DFT results

[DFT-r2SCAN] Heusler ScCu2Ga (space group Fm-3m): average net Bader charge per Sc atom = 1.50 e, average net Bader charge per Cu atom = -0.61 e, average net Bader charge per Ga atom = -0.29 e
[r²SCAN shifted to the HSE06 gap] LaYCu2O2S2 (space group P4mm): ordinary index n_o at 589 nm (E ⊥ c) = 2.71, RI at 589 nm (along c) = 2.54
[DFT-r2SCAN] Pd6GaGe (space group I-42m): stiffness coefficient c11 = 240 GPa, stiffness coefficient c12 = 113 GPa, stiffness coefficient c13 = 140 GPa, stiffness coefficient c33 = 249 GPa, stiffness coefficient c44 = 49.0 GPa, stiffness coefficient c66 = 37.4 GPa
[HSE06 + spin-orbit coupling] Ge2TeSe (space group Pm): effective mass of holes m_h along the highest-mass direction = 0.15 m_e, density-of-states mass m_d* for holes = 0.097 m_e, effective density of states for holes at T = 300 K = 7.6e+17 per cm³
[r²SCAN+rVV10] GeH3SCl3 (space group Cm): hole effective mass along a direction 5° from [10−1] = 0.30 m_e, m_h* perpendicular to that direction = 0.32 m_e
[DFT-r2SCAN] Ti5CuSb3 (space group P63/mcm): imaginary dielectric function ε_2 (interband only) at 0.5 eV = 71, imaginary dielectric function ε_2 (interband only) at 0.75 eV = 42, imaginary dielectric function ε_2 (interband only) at 1 eV = 34, imaginary dielectric function ε_2 (interband only) at 1.25 eV = 25, imaginary dielectric function ε_2 (interband only) at 1.5 eV = 23, imaginary dielectric function ε_2 (interband only) at 2 eV = 16
[DFT-r2SCAN] K3Ir2H9 (space group P63/mmc): E_f = -0.40 eV/atom
[DFT-r2SCAN] La2Ni4BiAs3 (space group P-4m2): arsenic 4p density of states at the Fermi energy per eV per arsenic atom = 0.30
[DFT-r2SCAN] CaCo2CP (space group Cmcm): calcium 3d density of states at the Fermi energy per eV per calcium atom = 0.15, cobalt 3d density of states at the Fermi energy per eV per cobalt atom = 0.50, carbon 2p density of states at the Fermi energy per eV per carbon atom = 0.20, phosphorus 3p density of states at the Fermi energy per eV per phosphorus atom = 0.14
[DFT-r2SCAN] CmAg5 (space group F-43m): E_f = -0.12 eV/atom
[r²SCAN + spin-orbit coupling] CsBe2InF8 (space group C2/m): SOC-induced valence-band spin splitting = 0.00 meV, linear spin-splitting coefficient for holes = 0.00 eV Å, spin splitting of the conduction band = 0.00 meV, CB spin-splitting coefficient α = 0.00 eV Å
[DFT-r2SCAN] TlCoVS3 (space group P21/m): mean atomic volume = 20.6 Å³ per atom
[DFT-r2SCAN] CrFe2C (space group Pnma): mean atomic volume = 9.8 Å³ per atom
[DFT-r2SCAN] CuMoO3F2 (space group P21/m): electron effective mass along a = 9.9 m_e, electron effective mass along the b axis = 12 m_e
[r²SCAN+rVV10] Rb2Cr2US6 (space group C2/m): average net Bader charge per Rb atom = 0.82 e, average net Bader charge per Cr atom = 1.40 e, average net Bader charge per U atom = 2.11 e, average net Bader charge per S atom = -1.09 e
[DFT-r2SCAN] Ti2Mn3Ge (space group P63/mmc): average net Bader charge per Ti atom = 1.21 e, average net Bader charge per Mn atom = -0.43 e, average net Bader charge per Ge atom = -1.13 e
[r²SCAN+U] MnTi2O5 (space group C2/c): average net Bader charge per Mn atom = 1.59 e, average net Bader charge per Ti atom = 2.37 e, average net Bader charge per O atom = -1.26 e
[DFT-r2SCAN] SrGe2 (space group R-3m): ħω_p (intraband, unscreened) = 1.66 eV, lowest unscreened intraband plasma energy over electric-field directions = 1.40 eV, lowest bulk plasmon energy = 0.56 eV, interband absorption edge = 0.94 eV, transparency window width above the plasmon energy = 0.38 eV, total solar absorptance of an opaque surface = 58 %
[r²SCAN+rVV10] Li3Cu2Br6 (space group R-3m): minimum Cu–Br interatomic distance = 2.47 Å, minimum Li–Br interatomic distance = 2.70 Å
[DFT-r2SCAN] Y3CAs (space group Cmcm): yttrium 4d density of states at the Fermi energy per eV per yttrium atom = 0.64, carbon 2p density of states at the Fermi energy per eV per carbon atom = 0.091, arsenic 4s density of states at the Fermi energy per eV per arsenic atom = 0.003, arsenic 4p density of states at the Fermi energy per eV per arsenic atom = 0.048
[DFT-r2SCAN] Mg3Rh2Sn2 (space group R-3m): minimum Rh–Sn interatomic distance = 2.64 Å, minimum Mg–Rh interatomic distance = 2.73 Å, shortest Mg–Mg distance = 2.93 Å
[r²SCAN+U+rVV10] TlGeVCl6 (space group P312): μ_V = 1.79 Bohr magnetons
[DFT-r2SCAN] Pt2AuIn (space group Pmmm): ε′(633 nm) = -4.6, ε_2 at 633 nm = 16
[DFT-r2SCAN] BaPt2In (space group R-3m): reflectance trough wavelength = 460 nm, reflectivity at the dip wavelength = 39 %
[DFT-r2SCAN] Ti2Mn3Fe (space group R-3m): titanium 3d density of states at the Fermi energy per eV per titanium atom = 0.30, manganese 3d density of states at the Fermi energy per eV per manganese atom = 0.47, iron 3d density of states at the Fermi energy per eV per iron atom = 0.38
[DFT-r2SCAN] Li3Mn2PuS6 (space group C2/m): computed total gap width in the non-metallic spin channel = 2.47 eV
[DFT-r2SCAN] CaCuAs (space group P-6m2): mean atomic volume = 20.1 Å³ per atom
[DFT-r2SCAN] CaMn4P12 (space group Im-3): Ca-site V_zz = 0.00 ×10²¹ V/m², Mn-site V_zz = -2.64 ×10²¹ V/m², Mn quadrupolar asymmetry parameter η_Q = 0.00, magnitude of the Mn quadrupole coupling constant = 21.1 MHz, highest nuclear quadrupole resonance frequency of manganese = 6.33 MHz, P-site V_zz = -6.61 ×10²¹ V/m²
[DFT-r2SCAN] Mo2RhPt (space group Pmm2): reflectivity at 450 nm = 64 %, reflectivity at 550 nm = 60 %, reflectivity at 633 nm = 59 %, reflectivity at 650 nm = 59 %
[DFT-r2SCAN] Pt4CuSn (space group C2/m): DOS(E_F) = 0.41 per eV per atom
[r²SCAN+U] Fr2KMoF6 (space group Fm-3m): mean atomic volume = 20.1 Å³ per atom
[DFT-r2SCAN] La3Ta2P2N4 (space group I4/mmm): ε′(633 nm) = 14, ε_2 at 633 nm = 8.0